Computed values

Task: estimate the HSE06 ΔSCF result for a Si atom (bonded to 3 O at 1.61 to 1.62 Å and 1 Cl at 2.00 Å; bonded to the added Cl; 5.6 Å into the amorphous SiO2 from the other interface) at a Si dangling bond (backed by three O) with added Cl (charge 0; 5.7 Å into the amorphous SiO2 from the interface) in a stack of nitrided SiO2 film on the Si(001) substrate (remark: atoms' shifts narrowly missed their lab check; one small model of the interface; the frozen core made Si's shifts 12% too large in test molecules).
Answer: Si 2p chemical shift relative to the same atom in the absence of the defect 0.77 eV